| crystal | system | method | remark | result |
|---|---|---|---|---|
| Se_N at an interfacial N dangling bond with three Ga back-bonds in SiO2 on the polar faces of GaN | interface 2 (SiO2 on N-polar GaN(000-1)), 1.1 Å into the GaN | HISS | one site in one model; the same calculation in HSE06 missed its lab check | transition level above valence band of GaN (+1/0) 0.53 eV |
| N vacancy with 2 H atoms added near the interface between Si3N4 and the polar faces of GaN | interface 2 (Si3N4 on N-polar GaN(000-1)), 6.0 Å into the GaN | HISS | one site in one model; the same calculation in HSE06 missed its lab check | transition level above valence band of GaN (+1/-1) 3.72 eV |